First-principles data

Within r²SCAN molecular dynamics, a recoiling Ge atom in Ge in Fd-3m (bonded to 4 Ge, 144-atom cell at 0 K, kicked along [-1 -0.32 -0.49], 54° from pointing at a bonded neighbour, on a line that passes 0.6 Å from the Ge atom 4.7 Å ahead, one trajectory after a recoil of 14.3 eV) is found to have a distance of the struck atom from its site (at 58.34 fs) of 2.82 Å, a distance of the struck atom from its site (at 91.8 fs) of 3.39 Å, a distance of the struck atom from its site (at 133.47 fs) of 3.82 Å, a distance of the struck atom from its site (at 200.97 fs) of 4.36 Å, a distance of the struck atom from its site (at 298.44 fs) of 5.09 Å and a distance of the struck atom from its site (at 447.39 fs) of 4.88 Å.
Within DFT-PBEsol, P42/nmc tetragonal ZrO$_{2}$, Ba on 6.25% of cation sites, compensating O vacancies on 3.12% of O sites (clamped to the polar phase's (001) plane at -2% biaxial strain, in its own lowest orientation, one quasi-random Zr30Ba2O62 cell) (remark: the same calculation in r2SCAN+rVV10 missed its lab check; the tetragonal cell is distorted, and is tetragonal only on average) is found to have a mean static permittivity (at fixed strain) of 38.2, a static permittivity normal to the film (at fixed strain, with its fourfold axis along the film's normal) of 27.3, a lowest principal static permittivity (at fixed strain) of 26.9, a middle principal static permittivity (at fixed strain) of 41.0 and a highest principal static permittivity (at fixed strain) of 46.7.
Within r²SCAN+rVV10//rev-vdW-DF2, Al–CH$_{3}$ bond cleavage in adsorbed Al(CH$_{3}$), giving Al* + CH$_{3}$*, on Al/Co-terminated CoAl(110) (remark: this method puts whole depositions too far uphill; the slab's lower magnetic state isn't used) is found to have a reaction energy (each species adsorbed separately) of 0.50 eV.
The reaction O-H* + MoOF4 → O-MoOF3* + HF on amorphous Ta$_{2}$O$_{5}$ with 4.7 OH/nm² (1.27 nm² cell, gas at 10 Pa) was studied in transition-state theory on ωB97M-V//r²SCAN+rVV10 (remark: r2SCAN+rVV10 missed its lab check on sticking probabilities; a lower path may exist; a proton moves first, over the path's highest saddle; includes a surface proton's move; one patch of a glass that a learned potential made; the slab has a lower form; with estimated vibrations), where its Arrhenius activation energy of the reaction from the adsorbed state (250 °C) equals 0.44 eV and its log10 of the rate constant of the reaction from the adsorbed state in s⁻¹ (250 °C) equals 8.0.
One impact of a neutral 5 eV Ar atom on graphite (0001) substrate (incident at 60° from the normal, on a line that passes 1.62 Å from C at the top and 0.99 Å from C at the top, slab at 0 K, depths below the host's highest atom, negative above it) was studied in r²SCAN molecular dynamics (remark: the total energy wasn't well conserved; one trajectory, not a mean), where its gain in potential energy (at 88.4 fs) equals 0.90 eV, its gain in potential energy (at 104 fs) equals 0.74 eV, its gain in potential energy (at 119.6 fs) equals 0.63 eV, its gain in potential energy (at 150.7 fs) equals 0.65 eV, its gain in potential energy (at 166.3 fs) equals 0.42 eV and its gain in potential energy (at 207.9 fs) equals 0.10 eV.
Within DFT-HSE06, yttrium-doped wurtzite AlN (25% of cation sites) (stress-free, one quasi-random Al36Y12N48 cell, single domain) (remark: not checked against measurements) is found to have an elastic constant C11 of 288 GPa, an elastic constant C12 of 134 GPa, an elastic constant C13 of 119 GPa, an elastic constant C33 of 260 GPa and an elastic constant C44 of 89 GPa.
Within PBE0-D3(BJ)//ωB97X-D3(BJ), gaseous SiMe3(NiPr2) (name: (diisopropylamino)trimethylsilane) (remark: not checked against measurements) is found to have a vertical ionization energy of 7.42 eV and an adiabatic ionization energy of 7.05 eV.
Within LAK + Boltzmann transport with a constant relaxation time, Cs in Im-3m (r2SCAN structure) (remark: the same calculation in r2SCAN missed its lab check on Hall coefficients for a constant mean free path) is found to have an ordinary weak-field Hall coefficient at 295 K (negative if electron-like) of -7.36 ×10⁻¹⁰ m³/C.
the reaction Hf(N(CH3)2)2(NH)* → Hf(N(CH3)2)(NH)* + N(CH3)2* on Hf/N-terminated HfN(100) was studied in r²SCAN+rVV10//rev-vdW-DF2 (remark: this method puts whole depositions too far uphill; the program warned about an electronic state), where its reaction energy (each species adsorbed separately) equals 0.54 eV.
a ferroelectric Pca2_1 HfO$_{2}$(001) film sandwiched between Ti(0001) electrodes under short-circuit conditions (8 cation planes thick, hcp Ti strained to fit the film, abrupt single-domain model, polarization counted from cubic fluorite) was studied in r²SCAN+rVV10 (remark: the same calculation in HSE06 missed its lab check), where its electron barrier (interface that the polarization points away from) equals 1.13 eV, its electron barrier (interface that the polarization points toward) equals 0.78 eV, its hole barrier (interface that the polarization points away from) equals 3.83 eV and its hole barrier (interface that the polarization points toward) equals 4.17 eV.
Within TASK on r²SCAN geometries, the (110) APB in cubic ZnSe in F$\bar{4}$3m (after sliding sideways from the ideal structure, under 2% compressive biaxial strain in the plane, repeated every 30 Å) (remark: not checked against measurements) is found to have a theoretical band gap narrowing of 1.711 eV, a valence band edge relative to the perfect crystal's of 0.617 eV and a conduction band edge relative to the perfect crystal's of -1.094 eV.
As on the B site in zinc-blende BAs (in its lowest form at each charge) was studied in DFT-HSE06 (remark: not checked against measurements), where its relaxation volume (charge +1, Fermi level at the valence band top) equals 17.6 Å³, its relaxation volume (charge +1, Fermi level at the conduction band bottom) equals 16.5 Å³, its slope of the formation energy with tensile biaxial strain in the (001) plane (charge +1, Fermi level at the valence band top) equals -244 meV/% and its slope of the formation energy with tensile strain under uniaxial stress along [110] (charge +1, Fermi level at the valence band top) equals -120 meV/%.